Calculated properties

## clean copper (111) surface, reaction RuO4 → RuO4* (between the inhibitors) at a full inhibitor layer of benzotriazole (bound by benzotriazole → C6H4N3* + ½ H2; 4.7 per nm²), surface cell area 1.48 nm²
rev-vdW-DF2//r2SCAN+rVV10 results
remark: not checked against measurements; the inhibitors move aside, over an unknown barrier
energy of the adsorbed products relative to the separated reactants: -1.84 eV